We ran r2SCAN on SnSi6C (Pm) (-0.75% (100) biaxial strain) (remark: without LO-TO splitting) and found that its top optical phonon is 736 cm⁻¹. We ran PET-OMAD-S (machine-learned potential) on CsAlSe3 (Cc) (-0.8% biaxial strain in the (001) plane) and found that its lowest optical phonon at the zone centre (negative if imaginary) is 24.95 cm⁻¹. When intermetallic Sc2ZrIn (P4/mmm) (-2% (001) biaxial strain) is calculated with r2SCAN (remark: without LO-TO splitting), the top optical phonon is 205 cm⁻¹. We ran PBEsol on intermetallic LaPd2Ga (R-3m) and found that its bulk modulus is 95 GPa. We ran PBEsol on the zinc indium gallium sulfide Zn3InGaS6 (R3m) and found that its bulk modulus is 70 GPa. We ran PBEsol on Hf2NbAlC4 (Pmmm) and found that its bulk modulus is 248 GPa. We ran DD-r2SCANH on Ba2TlTaO6 (Fm-3m) and found that its calculated band gap is 4.6 eV. When In5PAs4 (I-4m2) (+1.2% biaxial strain in the (001) plane) is calculated with TPSSh, the calculated smallest direct gap is 0.181 eV. When BaTa2O6 (P-31m) (-0.8% biaxial strain in the (0001) plane) is calculated with r2SCAN (remark: without LO-TO splitting), the top optical phonon is 781 cm⁻¹. When the cesium gold copper arsenide Cs4AuCuAs2 (C2/m) is calculated with r2SCAN (remark: doubtful), the static permittivity is 12. When tetragonal LaVO4 is calculated with PET-OMAD-S (machine-learned potential), the mean lattice thermal conductivity at 300 K is 3.388 W/(m K), the lattice thermal conductivity across the c axis at 300 K is 2.438 W/(m K), the lattice thermal conductivity along the c axis at 300 K is 5.287 W/(m K) and the mean lattice thermal conductivity at 300 K with a single isotope of each element is 3.392 W/(m K). When the magnesium bismuth telluride MgBi2Te4 (R-3m) (+2.4% [0001]/[1-100] shear strain) is calculated with HSE06+D3(BJ), the calculated band gap is 0.9 eV.